Computed values

compound	system	method	remark	core-level Ta 4f7/2 binding-energy shift (relative to Ta bonded to 5 N in gaseous Ta(NMe2)5) [eV]
bare α-Al2O3(0001)	Ta atom (bonded to 5 N) of intact adsorbed Ta(NMe2)5, coverage 0.73 per nm²	HSE06 ΔSCF on r2SCAN+rVV10 geometries	not checked against measurements; partly dissociated, with a bond stretched by over 18%; at best metastable, as a reacted form is lower; less sure for a transition metal in a compound	1.41